Calculated properties

formula, space group, method, result
Pd3Se8, "R-3, #148", r2SCAN, G-modulus 12 GPa; Young's modulus E 35 GPa
Cu2CoO4, "Fd-3m, #227", r2SCAN+U+rVV10, bulk modulus K 190 GPa